First-principles data

| Formula | Case | Theory | Remark | IAO partial charge on F in the ground state [e] |
|---|---|---|---|---|
| Si₄O₅N₂-covered Si(001) | added F atom (bonded to 1 Si at 1.66 Å; 0.6 Å into the Si from the interface) at a regular Si-Si bond with added F (charge +1; 0.9 Å into the Si from the interface) in a stack | HSE | one small model of the interface | -0.51 |
| (100)-oriented orthorhombic Hf₀.₅Zr₀.₅O₂ on amorphous SiO₂ | added F atom (bonded to 1 Zr at 2.08 Å and 1 Hf at 2.09 Å with an angle of 113°; 0.3 Å into the orthorhombic Hf0.5Zr0.5O2 from the interface) at an O vacancy with added 2 F (charge +2; 0.3 Å into the orthorhombic Hf0.5Zr0.5O2 from the interface) in a stack | HSE | one small model of the interface; the alloy is an ordered stand-in; the defect has rebonded away from its first site | -0.47 |